First-principles data

Calculations on a supported Zn_6 cluster on bare RuO$_{2}$(110) (lowest-energy structure found, unreacted with the surface) with PBEsol (remark: the same calculation in r2SCAN+rVV10 missed its lab check; the slab's magnetism may be an artefact) yield an average adatom–adatom binding energy per atom of the cluster, isolated-adatom reference (positive = attractive) of 0.43 eV, an adatom detachment energy (one atom, final state an isolated adatom) of 0.33 eV, a formation energy per atom with respect to bulk metal of -0.05 eV, a cluster binding energy per atom with respect to atoms in vacuum (> 0 if bound) of 1.63 eV, an energy required to break up into separate 4- and 2-atom clusters on the surface of -0.48 eV and an energy required to break up into separate 3- and 3-atom clusters on the surface of -0.15 eV. With PBEsol, we obtain for a cluster of 3 Mg atoms on a MoTe$_{2}$ monolayer (lowest-energy structure found, unreacted with the surface) (remark: the same calculation in r2SCAN+rVV10 missed its lab check) an average adatom–adatom binding energy per atom of the cluster, isolated-adatom reference (positive = attractive) of 0.37 eV, an adatom detachment energy (one atom, final state an isolated adatom) of 0.73 eV, a formation energy per atom with respect to bulk metal of 0.96 eV and a cluster binding energy per atom with respect to atoms in vacuum (> 0 if bound) of 0.76 eV. With r2SCAN+rVV10, we obtain for a 6-atom Sb cluster on monolayer 1T-PtSe2 (lowest form found, unreacted with the surface) (remark: this method missed its lab check; the intact adatom is only metastable) an average adatom–adatom binding energy per atom of the cluster, isolated-adatom reference (positive = attractive) of 1.77 eV and an adatom detachment energy (one atom, final state an isolated adatom) of 2.09 eV. With r2SCAN+rVV10, we obtain for Fe_6 on bare Si(100)-p(2×2) featuring buckled surface dimers, no passivation (lowest-energy structure found, unreacted with the surface) (remark: this method missed its lab check; an atom lies within the surface; the lowest form lies wholly beneath the top layer; the intact adatom is only metastable; a larger cell may hold a lower, longer shape; its magnetic state differs between methods; the flat form isn't level) an average adatom–adatom binding energy per atom of the cluster, isolated-adatom reference (positive = attractive) of 0.45 eV.